First-principles data

* gas-phase proton-transfer reaction WCl6 + CH3CH2OH → W(CH3CH2O)Cl5 + HCl: transition-state theory with Eckart tunneling on ωB97M-V//ωB97X-D3(BJ) (ωB97X-V for some structures) (remark: this method missed its lab check on rates; part of the path wasn't followed, so the barrier may be higher) log10 of the rate constant in cm³ molecule⁻¹ s⁻¹ (100 °C, high-pressure limit) -22.4, log10 of the rate constant in cm³ molecule⁻¹ s⁻¹ (200 °C, high-pressure limit) -20.7, log10 of the rate constant in cm³ molecule⁻¹ s⁻¹ (300 °C, high-pressure limit) -19.5, log10 of the rate constant in cm³ molecule⁻¹ s⁻¹ (400 °C, high-pressure limit) -18.6
* N_ad on Pt(111): rev-vdW-DF2 net Bader charge on the adsorbate -0.62 e, work function change on adsorption (one adsorbate per 1.29 nm²) -0.01 eV, highest harmonic wavenumber of the adsorbate 524 cm-1
* elementary step Al(N(CH3)2)2* + RuCl2(CO)3* → Al(N(CH3)2)2Cl* + RuCl(CO)3* on RuAl(110) with mixed Al/Ru termination: rev-vdW-DF2 (remark: this method missed its lab check; the barrier may be too low, as DFT didn't follow the whole path) activation barrier from the separately adsorbed reactants 0.50 eV
* a-In–Ga–Zn–O with cation ratio In:Ga:Zn = 2:1:3, nearest metal to an H on metal at an O vacancy holding one H (charge -1; with two electrons trapped on metals): r2SCAN ΔSCF (remark: not checked against measurements; a learned potential made the glass; without the cell's charged background, about 0.2 eV higher per unit of positive charge; most sites may ionize in a larger cell; some sites aren't minima in HSE06; some sites include a lasting rearrangement of the glass; most sites are probably less stable than at charge +1) core-level Zn 2p binding-energy shift (relative to its element's mean in the defect-free film, mean over the 3 sites where it's bonded to 4 O and 1 H) -0.03 eV
* a free-standing (011) film of 8 cation layers cut from polar orthorhombic (Pca21) Hf0.5Zr0.5O2, polar axis c, Hf and Zr in alternate planes, at -3% biaxial strain, bare: r2SCAN+rVV10 (remark: not checked against measurements; it may have no barrier to the lower form; only metastable) mean cation Bader charge in cation layer 1 (counted from the polarization's positive face) 2.57 e, mean cation Bader charge in cation layer 2 (counted from the polarization's positive face) 2.63 e, mean cation Bader charge in cation layer 3 (counted from the polarization's positive face) 2.66 e, mean cation Bader charge in cation layer 4 (counted from the polarization's positive face) 2.67 e, mean cation Bader charge in cation layer 5 (counted from the polarization's positive face) 2.66 e, mean cation Bader charge in cation layer 6 (counted from the polarization's positive face) 2.66 e
* hexagonal GeO2, V_{Ge} defect, total magnetization (μB): 0 for q = -2, 1 for q = -3, metastable minimum for q = -2: r2SCAN (remark: a lower electronic state was found; one charge is never the lowest (negative U); an unsure charge correction; one vibration describes it poorly; such values missed their lab check) Huang Rhys factor (charge -2, from the geometry of charge -3) 64, effective phonon energy (charge -2, along the -2/-3 configuration coordinate) 48 meV, effective phonon energy (charge -3, along the -2/-3 configuration coordinate) 19 meV
* c-In2O3, Na_{In} defect, 1 × 10²⁰ cm⁻³ defects in the -2 charge state on C2 indium sites, excluding phonon scattering by free carriers: HSE06 (partly with r2SCAN force constants) + T-matrix and Boltzmann transport (remark: the same calculation in r2SCAN missed its lab check on dopants that give free carriers; the defect's scattering is probably a little low; the change in the bonds probably reaches beyond the atoms calculated) mean phonon-defect scattering rate (0.5 THz) 0.026 ns⁻¹, mean phonon-defect scattering rate (1 THz) 0.36 ns⁻¹, mean phonon-defect scattering rate (1.5 THz) 1.7 ns⁻¹, mean phonon-defect scattering rate (2 THz) 5.0 ns⁻¹, mean phonon-defect scattering rate (3 THz) 24 ns⁻¹, mean phonon-defect scattering rate (4 THz) 60 ns⁻¹
* Ir(C2H4)2Cp adsorbed on Ir(211) precovered with 7.7 O per nm², supercell area of 1.82 nm²: optB88-vdW//rev-vdW-DF2 (remark: the same calculation in rev-vdW-DF2 missed its lab check on clean surfaces; it binds differently on the clean surface) change in adsorption energy from the clean surface (positive if weaker) 2.55 eV
* antipolar orthorhombic (Pbca) HfO2 with Al on 9.38% of the cation sites and V on 9.38% of the cation sites, stress-free, one quasi-random Hf26Al3V3O64 cell: LDA (remark: not checked against measurements) energy relative to the polar Pca21 phase 23.9 meV per formula unit
* β-Si3N4 (space group P63/m), Se on N's site, charge +2, spin 1/2, on the N site with 3 Si at a mean 1.73 Å, about C3h symmetry, nucleus: Se with 3 Si at 2.25 Å, part of the defect and with the most spin: DD-PBE0 on HSE06 geometries net spin on the atom (in its Voronoi cell) 0.533 electrons
* the first transition state in the aqueous cleavage of the Si-Si bond of SiH2(SiH3)-SiH3 (a cluster model of silicon) by HF2⁻, 4 further explicit waters, etchant at 1 mol/L, associative path; at this point: Si-F forms and 2 H transfers: ωB97M-V/SMD//B3LYP-D4 Si-Si Wiberg bond order (bond to the leaving group) 0.89, intrinsic atomic orbital charge on the central Si 0.41 e, intrinsic atomic orbital charge on the leaving Si 0.24 e, Si-F Wiberg bond order (forming bond) 0.19
* gaseous Co(SiCl3)(acac), acac: acetylacetonate: PBE0-D3(BJ)//ωB97X-D3(BJ) energy of the doublet relative to the quartet 43.7 kJ/mol
* perovskite BaZrO3 with 6 Hf for Zr in 8 formula units, one quasi-random cell, stress-free, space group P4/mmm: r2SCAN+rVV10 (remark: not checked against measurements) effective coordination number of Hf 6, largest displacement of Hf from its ideal site 0.00 Å, mean bond length of Zr 2.093 Å, shortest bond of Zr 2.086 Å, effective coordination number of Zr 6, largest displacement of Zr from its ideal site 0.00 Å
* reconstructed SiO2 (α-cristobalite) (101) with NH2, after replacing 0.6 NH2 per nm² by F, 1.63 nm² supercell: r2SCAN+rVV10 (remark: the surface is metastable, as it has a lower form) shift of the vacuum level from the unmodified surface (against the potential deep in the slab) 0.26 eV
* fluorinated monoclinic HfO2(001), with 7.6 bridging F per nm², then modified (added HF: 0.9 per nm²), recoil ejection of H from the surface, 1.06 nm² slab at 0 K, H launched along the outward normal from 0.04 Å below the top atom, 1 bond to substrate O: r2SCAN (remark: on a coarse k-mesh that may miss the band edges) calculated band gap of the slab (before the kick) 4.79 eV
* PtSi (space group Pnma), MnP-type structure, axes b < a < c, in shear on (101) along [010], other stresses relaxed: r2SCAN (remark: in r2SCAN the structure is unstable, or nearly so, even before it's strained) strain energy (at 15.4% shear strain) 59.3 meV/atom, strain energy (at 17.5% shear strain) 71.9 meV/atom, strain energy (at 21% shear strain) 86.3 meV/atom
* 4H-SiC (space group P63mc), B on C's site next to Ge on Si's site, 4H polytype, charge 0, spin 1/2, on the hexagonal site of Si and the quasi-cubic site of C, about C1 symmetry, nucleus: B with 3 Si at 1.91 to 1.98 Å and 1 Ge at 2.01 Å, part of the defect and with the most spin: HSE06 (remark: in a test radical the isotropic part was over 25% off the all-electron value) isotropic ¹¹B hyperfine coupling a 9.62 MHz, axial ¹¹B hyperfine coupling b (A∥ = a + 2b) 22.0 MHz
* octafluorocyclobutane adsorbed on Si(111), with one Cl on each top Si atom, undissociated, 0.87 molecules/nm²: r2SCAN+rVV10 net Bader charge on the adsorbate -0.02 e, vacuum level shift on adsorption -0.01 eV
* the reaction cyclo[C(CH3)(SiI)CHCHCHCH]* → cyclo[C(CH3)(Si)CHCHCHCH]* + I* on Sc/Si-terminated ScSi(010) (axes c < a < b): RPBE//rev-vdW-DF2 (remark: not checked against measurements) reaction energy (each species adsorbed separately) -2.81 eV
* reaction Si(CH3)3(OCH(CH2N(CH3)2)(CH3))* → Si(CH3)2(OCH(CH2N(CH3)2)(CH3))* + CH3* on Cu(111): harmonic transition-state theory on RPBE//rev-vdW-DF2 (remark: the reactant is unbound in this method, so this means little) log10 of the forward rate constant in s⁻¹ (200 °C) -16.6, log10 of the forward rate constant in s⁻¹ (300 °C) -11.8, log10 of the forward rate constant in s⁻¹ (400 °C) -8.4
* the reaction Ru(CH2CHCHCH2)(CO)3* → Ru(CH2CHCHCH2)(CO)2* + CO* on Ru(0001): harmonic transition-state theory on r2SCAN+rVV10//rev-vdW-DF2 (remark: the same calculation in rev-vdW-DF2 missed its lab check on barriers; a ligand is bound by another atom than usual) log10 of the forward rate constant in s⁻¹ (200 °C) 6.1, log10 of the forward rate constant in s⁻¹ (300 °C) 7.5, log10 of the forward rate constant in s⁻¹ (400 °C) 8.5
* α-Ga2O3 (R-3c) with Ce on 3.12% of the Ga sites (1.3×10²¹ cm⁻³), periodic array of neutral dopants, at the undoped r2SCAN lattice, no spin-orbit coupling: r2SCAN (remark: not checked against measurements; dopant states pin the Fermi level, so the carrier count is an estimate; the valence band edge is ill-defined) mean energy of the lowest minority-spin Ce f level in the conduction band (above the valence band edge) 6.03 eV, bottom of the lowest minority-spin Ce f level in the conduction band (above the valence band edge) 5.84 eV, top of the lowest minority-spin Ce f level in the conduction band (above the valence band edge) 6.14 eV, filling of the lowest minority-spin Ce f level in the conduction band 0.0 %, share on Ce of the lowest minority-spin Ce f level in the conduction band 91 %
* H3PO4-induced Si–O bond scission in Si(CH3)(OH)2–OSiH3 (low-k OSG cluster model) in water, explicit solvation by 4 further H2O, 1 mol dm⁻³ etchant, associative mechanism as an alternative to the lowest route found: PBE0-D3(BJ)/SMD//B3LYP-D4 (remark: this method missed its lab check) Gibbs energy barrier at 25 °C (largest rise from the reactants or any minimum reached first) 77.8 kJ/mol
* hydroxylated monoclinic ZrO2(001), with 7.5 bridging OH per nm², N atom (in C6H16HfN2; bonded to 2 C and Hf) of the adsorbed product of the step O-H* + O-Hf(NEtMe)3* → (O)2Hf(NEtMe)2* + HNEtMe (earlier: Hf(NEtMe)4 binds at O-H and loses NEtMe as HNEtMe), coverage 0.93 per nm²: PBEsol ΔSCF on r2SCAN+rVV10 geometries (remark: not checked against measurements; the product may have lower forms) core-level N 1s binding-energy shift (relative to N bonded to 2 C and Hf in gaseous Hf(NEtMe)4) -0.21 eV
* bare θ-TaN(0001), Ta-terminated, etch step HF(g) → F (on 3 Ta) + H (on 3 Ta) (HF breaking its H-F bond), 0.89 nm² supercell: r2SCAN+rVV10 (remark: not checked against measurements; its electronic state is in doubt; the surface is metastable, as it has a lower form) adsorption energy before reaction (negative if bound) -0.47 eV, reaction energy (from the separated reactants to the product) -3.80 eV
* a-In–Ga–Zn–O with cation ratio In:Ga:Zn = 5:1:3, O atom (bonded to 3 In and 1 Zn at 1.98 to 2.27 Å), pristine structure from quench run 6: LAK on r2SCAN geometries (remark: such values missed their lab check; a learned potential made the glass) quadrupole coupling C_Q of ¹⁷O -2.21 MHz
* solution-phase exchange [Ta(C2O4)(OH)4]⁻ + C2H2O4 ⇄ [Ta(C2O4)2(OH)2(H2O)]⁻ + H2O (solvent: water), ligand, in any protonation state: oxalate: DLPNO-CCSD(T)/CBS//B3LYP-D4 plus ωB97M-V/SMD solvation with no outer waters (remark: not checked against measurements, and ωB97M-V/SMD's mean absolute error on binding constants is 9.3 log units) log10 of the equilibrium constant at 25 °C 7.1
* amorphous In-Zn oxide (In:Zn = 2:1), O atom (bonded to 3 In and 1 Zn; 2.97 Å from the defect) at an O vacancy (charge 0; the missing O was bonded to 3 In and 1 Zn; nearest metals In at 2.0 Å, In at 2.1 Å, In at 2.5 Å, Zn at 2.8 Å and In at 3.0 Å): HSE06 on r2SCAN geometries (remark: such values missed their lab check; a learned potential made the glass; it may ionize in a larger cell; the sign means little, as η is near 1) quadrupole coupling C_Q of ¹⁷O 2.92 MHz
* bare TiSi2 (001) substrate (C54 phase), surface Si atom (bonded to Si and 4 Ti, and to Ta of the adsorbate; 0.1 Å below the adsorbate-free surface's top heavy atom; one of 2 alike) beside reacted TaF5 (split into F4Ta (on Si and Ti) and F (on Ti)), surface coverage 0.64 nm⁻²: r2SCAN on r2SCAN+rVV10 geometries (remark: the thin slab distorts; the surface is metastable, as it has a lower form; other products may be lower) Bader charge of Si (ground state) -0.65 e, Bader charge of Si (with the core hole, counting its charge) -1.17 e
* wurtzite AlN (space group P63mc), Y_{Al}–Ti_{Al} complex, defect charge of +1: r2SCAN (remark: such values missed their lab check) initial-state N 1s binding-energy shift from the perfect crystal (one atom 4.3 Å from the defect's centre) 0.81 eV
* amorphous gallium-zinc oxide (2:1 Ga:Zn), O atom (bonded to 2 Ga and 1 Zn; 3.48 Å from the defect) at an O vacancy (charge 0; the missing O was bonded to 3 Ga; nearest metals Ga at 1.5 Å, Ga at 1.9 Å, Ga at 2.2 Å, Ga at 3.1 Å and Zn at 3.4 Å): LAK on r2SCAN geometries (remark: such values missed their lab check; a learned potential made the glass; includes a lasting rearrangement of the glass; the sign means little, as η is near 1) quadrupole coupling C_Q of ¹⁷O 3.81 MHz
* the reaction MoHCp(CO)3* → MoCp(CO)3* + H* on Mo(110) precovered with 9.1 NH per nm², 1.75 nm² cell: RPBE//rev-vdW-DF2 (remark: the layer has a lower arrangement that the search missed; no saddle was found on the path) energy of the proposed path's top relative to the gas-phase reactant -0.71 eV, energy of the proposed path's top less that on the clean surface, both relative to the gas 2.18 eV